First-principles data

formula, case, method, remark, result
restructured bare β-Si3N4(0001) surface, "one impact of a neutral 25 eV H atom, θ = 0°, aim point 0.1 Å from the topmost Si, impact parameter 0.10 Å to an Si 0.6 Å below the top and 1.66 Å to an N at the top, T = 0 K, depth positive below the host's top atom, negative above", r2SCAN molecular dynamics, "the pseudopotentials make the closest collision's repulsion too low; one trajectory, not a mean", distance from the projectile to its nearest atom (at 5.7 fs) 1.52 Å; distance from the projectile to its nearest atom (at 6.6 fs) 2.15 Å; distance from the projectile to its nearest atom (at 7.6 fs) 2.57 Å; distance from the projectile to its nearest atom (at 8.6 fs) 3.06 Å
"Ge(100)-(2×1), with one Cl on each dimer atom", "one impact of a neutral 25 eV Ar atom, incident along the normal, on a line that passes 0.71 Å from Ge 2.6 Å below the top and 1.29 Å from Ge 4.0 Å below the top, slab at 0 K, depths below the host's highest atom, negative above it", r2SCAN molecular dynamics, "one trajectory, not a mean", distance from the projectile to its nearest atom (at 1.2 fs) 3.69 Å; distance from the projectile to its nearest atom (at 7.1 fs) 3.22 Å; distance from the projectile to its nearest atom (at 13 fs) 2.83 Å; distance from the projectile to its nearest atom (at 19 fs) 2.55 Å; distance from the projectile to its nearest atom (at 25.2 fs) 2.46 Å; distance from the projectile to its nearest atom (at 31.4 fs) 2.57 Å
reconstructed amorphous SiO2 with F, "one impact of a neutral 5 eV O atom, θ = 0°, impact point 0.1 Å from the uppermost Si atom, impact parameter 0.89 Å to an F at +0.8 Å and 0.10 Å to an Si at −0.4 Å relative to the top, Ts = 0 K, depth positive below the highest host atom, negative above", r2SCAN molecular dynamics, "one trajectory, not a mean; a learned potential made the glass", distance from the projectile to its nearest atom (at 66.5 fs) 1.81 Å; distance from the projectile to its nearest atom (at 92.8 fs) 1.39 Å; distance from the projectile to its nearest atom (at 118.5 fs) 1.47 Å; distance from the projectile to its nearest atom (at 156.3 fs) 1.47 Å; distance from the projectile to its nearest atom (at 198.7 fs) 1.61 Å
"initially bare monoclinic HfO2(-111), after adding 10.7 HF per nm²", "one impact of a neutral 50 eV Ar atom, target at 0 K, bombarded at normal incidence, line of incidence 1.26 Å from H (0.3 Å below the surface) and 1.79 Å from F (0.2 Å below), depth zero at the highest host atom, negative on the vacuum side", r2SCAN molecular dynamics, "one trajectory, not a mean", distance from the projectile to its nearest atom (at 0.8 fs) 3.11 Å; distance from the projectile to its nearest atom (at 5 fs) 2.53 Å; distance from the projectile to its nearest atom (at 9.2 fs) 1.99 Å; distance from the projectile to its nearest atom (at 13.5 fs) 1.58 Å; distance from the projectile to its nearest atom (at 17.9 fs) 1.52 Å; distance from the projectile to its nearest atom (at 22.5 fs) 1.74 Å
"Si(100)-(2×1), with one Br on each dimer atom", "one impact of a neutral 25 eV Kr atom, incident along the normal, on a line that passes 0.93 Å from Br 2.1 Å above the top and 0.70 Å from Si at the top, slab at 0 K, depths below the host's highest atom, negative above it", r2SCAN molecular dynamics, "one trajectory, not a mean", distance from the projectile to its nearest atom (at 1.3 fs) 4.01 Å; distance from the projectile to its nearest atom (at 9.8 fs) 3.38 Å; distance from the projectile to its nearest atom (at 18.4 fs) 2.77 Å; distance from the projectile to its nearest atom (at 27.3 fs) 2.20 Å; distance from the projectile to its nearest atom (at 37.7 fs) 1.87 Å; distance from the projectile to its nearest atom (at 53.6 fs) 2.55 Å
unsupported monolayer graphene, "one impact of a neutral 25 eV Ne atom, incident along the normal, aimed at a point 0.1 Å from the highest C atom, on a line that passes 0.10 Å from C at the top and 1.36 Å from C at the top, slab at 0 K, depths below the host's highest atom, negative above it", r2SCAN molecular dynamics, "one trajectory, not a mean", distance from the projectile to its nearest atom (at 0.8 fs) 2.92 Å; distance from the projectile to its nearest atom (at 5 fs) 2.28 Å; distance from the projectile to its nearest atom (at 9.3 fs) 1.66 Å; distance from the projectile to its nearest atom (at 14.7 fs) 1.18 Å; distance from the projectile to its nearest atom (at 15.8 fs) 1.18 Å; distance from the projectile to its nearest atom (at 35.3 fs) 2.70 Å